Computed values

We ran DFT-PBEsol on a gallium dopant on a copper site (Ga_Cu) (site 1 of 2) in Ba2Br2Cu3O4 [Fmmm] (substituted fraction x = 1/9) and found that its substitution energy is -2.4 eV.
We ran DFT (r2SCAN) on O substituting for N in V3AsN [Cmcm] (1 in 6) and found that its substitution energy is -0.9 eV.
When a mercury dopant on a zinc site (Hg_Zn) in Ga2MnZn [P4/mmm] (substituted fraction x = 1/8) is calculated with r²SCAN+rVV10, the substitution energy is 0.9 eV.
When a sodium dopant on a gallium site (Na_Ga) in chalcopyrite CuGaS2 [I-42d] (substituted fraction x = 1/8) is calculated with SOGGA, the substitution energy is 1.3 eV.
When an yttrium dopant on a lanthanum site (Y_La) in Ag2Al3La [P6/mmm] (substituted fraction x = 1/9) is calculated with PET-OMAD-S (machine-learned potential), the substitution energy is 0.0 eV.
We ran DFT (LDA) on a gold dopant on a platinum site (Au_Pt) in H4PtSr [Immm] (substituted fraction x = 1/6) (remark: doubtful: it includes the strain energy of another functional's geometry) and found that its substitution energy is 1.6 eV.
We ran DFT-PBEsol on a zinc dopant on a silver site (Zn_Ag) in AgCuIn2Te4 [I-42m] (substituted fraction x = 1/4) and found that its substitution energy is 0.0 eV.
When a lead dopant on a silicon site (Pb_Si) in Ca2Pd6Si [R-3m] (substituted fraction x = 1/4) is calculated with DFT (r2SCAN), the substitution energy is 2.5 eV.